First-principles data

When Li2TiCrSe4 (space group P2/m) is calculated with LAK, the net spin moment is 0.50 μ_B/atom.